Simulation summary

| compound | space group | functional | remark | formation energy [eV/atom] | experiment |
|---|---|---|---|---|---|
| TiPtSi | P-62m | r²SCAN+rVV10 | doubtful: it includes the strain energy of another functional's geometry | -1.04 | - |
| Ca₄Pt₂FeNiN₂ | I4/mmm | PBEsol | - | -0.70 | - |
| In₃Ga₂As₂P₃ | R3m | HSE06 | - | -0.35 | - |
| hexagonal vanadium diboride | - | PET-OMAD-S (machine-learned potential) | - | -0.80 | formation enthalpy -203.9 kJ/mol (hexagonal) |
| Sr2Bi2O2Te3 | C2/m | PBEsol | - | -1.39 | - |
| MgHgO2 | Pmmn | PBEsol+D3(BJ) | doubtful: it includes the strain energy of another functional's geometry | -1.51 | - |
| CdNbPt₂ | P4/mmm | r²SCAN+rVV10 | - | -0.61 | - |
| Cd₃SeC₃ | P-6m2 | revTPSS | - | 0.74 | - |
| YAuAgMg | F-43m | PBEsol | - | -0.57 | - |
| double perovskite Ba2ScNbO6 | Fm-3m | HSE06 | doubtful: it includes the strain energy of another functional's geometry | -3.30 | - |
| ScAsSe | I4/mmm | SOGGA11 | - | -1.35 | - |
| Ba₂IrNiO₆ | Fm-3m | SCAN | doubtful: it includes the strain energy of another functional's geometry | -1.98 | - |
| Sc₄CNO₂ | I4/mmm | optB88-vdW | doubtful: it includes the strain energy of another functional's geometry | -2.51 | - |
| InGa₂AlAs₄ | Pmm2 | MACE-MPA-0 (machine-learned potential) | - | -0.34 | - |
| YAlO₂S | P4mm | RPA@r²SCAN | - | -3.16 | - |
| Cd2Zn3S4Se | Imm2 | r2SCAN | - | -0.88 | - |
| TlGa₄AlSb₆ | P3m1 | PET-OMAD-S (machine-learned potential) | - | -0.06 | - |
| Mg₆LaHf | P4/mmm | PBEsol | - | 0.05 | - |
| Ru₂CuAg | Pmmm | PBEsol | - | 0.54 | - |
| ZnGa₂ | Fm-3m | r²SCAN+rVV10 | - | 0.05 | - |
| La₃Y₂LuSb₃As₃ | Cm | optB88-vdW | doubtful: it includes the strain energy of another functional's geometry | -1.41 | - |
| SrCO3 | Ama2 | LDA | doubtful: it includes the strain energy of another functional's geometry | -2.50 | SrCO3 (Pnma): formation enthalpy -1218.4 kJ/mol, or -2.5255 eV/atom (298 K) |
| AgLuZn | P-62m | PBEsol | - | -0.32 | - |
| SrPt₆B₂ | P6/mmm | MS2 | doubtful: it includes the strain energy of another functional's geometry | -0.43 | - |
| Mo2Si3C5 | R3m | OFR2 | - | 0.05 | - |
| CuAgGaBO₄ | I-4 | MACE-MPA-0 (machine-learned potential) | - | -1.43 | - |
| Cs2RbRhCl6 | Fm-3m | PBEsol | - | -1.54 | - |
| ZnHfO₃ | R3c | SevenNet-l3i5 (machine-learned potential) | - | -2.64 | - |
| ScSi₂NbO₈ | I-4 | SCAN+rVV10 | doubtful: it includes the strain energy of another functional's geometry | -3.22 | - |
| AsSb₃STe₅ | R3m | LDA | - | -0.11 | - |
| Hf2RhGa | P4/mmm | PET-OMAD-S (machine-learned potential) | - | -0.59 | - |
| YScHf | I4mm | RPA@r²SCAN | doubtful: it includes the strain energy of another functional's geometry | 0.13 | - |